Computed values

A-site-ordered perovskite CaCu3Fe4O12 in No. 204; r2SCANh; density 5.66 g/cm³
cubic Zn2Ti3O8 in No. 212; DFT (r2SCAN); density 4.55 g/cm³; energy above competing phases -12 meV/atom; cohesive energy 5.88 eV/atom [experimental value: density 4.52 g/cm³ (ordered spinel, X-ray density)]
orthorhombic CsFeRuAs2 in No. 51; DFT (r2SCAN); density 6.01 g/cm³; energy above competing phases 3 meV/atom; cohesive energy 3.92 eV/atom; states at Fermi level 0.33 per eV per atom
FeB2O4 in R-3; r2SCAN+U; density 3.89 g/cm³; energy above competing phases 93 meV/atom
monoclinic AgTcF7 in No. 7; r2SCAN+rVV10; density 4.33 g/cm³; cohesive energy 3.74 eV/atom
rhombohedral Cu2TcCl6 in No. 148; r2SCAN+rVV10; density 3.82 g/cm³; energy above competing phases -31 meV/atom; cohesive energy 3.42 eV/atom
monoclinic Li2PdO3 in No. 12; DFT (r2SCAN); density 5.18 g/cm³; energy above competing phases -82 meV/atom; cohesive energy 4.07 eV/atom
MnFe4Al8 in I4/mmm; DFT (r2SCAN); density 4.54 g/cm³; cohesive energy 4.11 eV/atom; states at Fermi level 0.411 per eV per atom
MoN in P63mc, no spin; DFT (r2SCAN); density 8.45 g/cm³; cohesive energy 5.59 eV/atom; states at Fermi level 0.351 per eV per atom [experimental value: MoN (phase not stated): density 9180 kg/m³, or 9.18 g/cm³]
tetragonal LaIrSi in No. 129; DFT (PBE); density 9.09 g/cm³; energy above competing phases 50 meV/atom; cohesive energy 6.31 eV/atom; states at Fermi level 0.22 per eV per atom
tetragonal CrTiTaO6 in No. 102; r2SCAN+U; density 6.48 g/cm³; energy above competing phases -1 meV/atom
orthorhombic KVO3 in No. 57; r2SCAN+U; density 2.93 g/cm³; energy above competing phases -18 meV/atom [experimental value: density 2.9 g/cm³ (orthorhombic, directly measured)]
PuZr2Si2Te2 in I4/mmm; DFT (PBE); density 7.98 g/cm³; energy above competing phases 176 meV/atom; cohesive energy 5.04 eV/atom; states at Fermi level 0.92 per eV per atom
tetragonal Rb2RuBr4F2 in No. 139; r2SCAN+rVV10; density 4.15 g/cm³; energy above competing phases 29 meV/atom; cohesive energy 3.41 eV/atom
Heusler LaAu2In in Fm-3m; DFT (r2SCAN); density 11.52 g/cm³; energy above competing phases 21 meV/atom; cohesive energy 4.06 eV/atom; states at Fermi level 0.44 per eV per atom
TiVS2 in P-3m1, no spin; DFT (r2SCAN); density 4.82 g/cm³; cohesive energy 5.11 eV/atom; states at Fermi level 0.65 per eV per atom